[r2SCAN+rVV10] Au2P2Se6 in C2/m: occupation n_5d per Au atom = 9.5, occupied Au 5d band centre relative to E_F = -4.19 eV, occupation n_3p per P atom = 3.1, occupation n_4p per Se atom = 4.4, occupied Se 4p band centre relative to E_F = -3.48 eV
[r²SCAN] Zn2BaRb3F9 in P-3m1: shortest Zn–F distance = 2.00 angstrom, shortest Ba–F distance = 2.53 angstrom, shortest Rb–F distance = 2.83 angstrom
[r2SCAN shifted to the HSE06 gap] ordered Hf0.5Ti0.5O2 in I-4m2: direct optical absorption onset E_onset at 1 μm⁻¹ = 4.06 eV, computed optical absorption onset relative to E_g = 0.30 eV, direct optical absorption onset E_onset at 10 μm⁻¹ = 4.24 eV, linear absorption coefficient (direct transitions, 589 nm) = 0.00 per μm, ideal solar cell efficiency for a 0.5 μm thick absorber with direct absorption only = 0.0 %
[r²SCAN] PuPbLiO5 in C2/c: formation energy from the elements = -2.10 eV atom⁻¹
[r²SCAN] primitive tetragonal Rh4HoB4: first-neighbor distance r(B–B) = 1.80 angstrom, shortest Rh–B distance = 2.19 angstrom, shortest Ho–Rh distance = 2.93 angstrom
[r²SCAN] Ir8ZrY3 in R3m: mean Bader effective charge Q_B of Y = 1.73 e, mean Bader effective charge Q_B of Zr = 1.74 e, mean Bader effective charge Q_B of Ir = -0.87 e
[r2SCAN+rVV10] CdPbGe2Cl8 in P-1: principal component of the electric field gradient at the lead site = -12.0 ×10²¹ V/m², η of the EFG at Pb = 0.47, principal component of the electric field gradient at the cadmium site = -6.98 ×10²¹ V/m², η of the EFG at Cd = 0.19, principal component of the electric field gradient at the germanium site = -7.52 ×10²¹ V/m², η of the EFG at Ge = 0.88
[r²SCAN] Sn2Al3AgSc3 in P-62m: elastic tensor component C11 = 129 GPa, elastic tensor component C12 = 65.0 GPa, elastic tensor component C13 = 57.7 GPa, elastic tensor component C33 = 148 GPa, elastic tensor component C44 = 53.8 GPa
[r2SCAN+rVV10] NbSr3As3O in Pnma: energy above the hull (EAH) = 0.0 meV atom⁻¹, cohesive energy E_c = 4.76 eV atom⁻¹, density ρ = 4.48 g cm⁻³
[r²SCAN] Zn6AgPtSr2 in C2/m: absorptive part of the interband relative permittivity at 0.5 eV = 100, absorptive part of the interband relative permittivity at 0.75 eV = 57, absorptive part of the interband relative permittivity at 1 eV = 43, absorptive part of the interband relative permittivity at 1.25 eV = 32, absorptive part of the interband relative permittivity at 1.5 eV = 19, absorptive part of the interband relative permittivity at 2 eV = 13
[r²SCAN] AcSiBO5 in P3121: shortest B–O distance = 1.46 angstrom, shortest Si–O distance = 1.60 angstrom, shortest Ac–O distance = 2.48 angstrom
[r²SCAN] LaMgGa2 in Pnma: absorptive part of the interband relative permittivity at 3 eV = 13, absorptive part of the interband relative permittivity at 5 eV = 9.3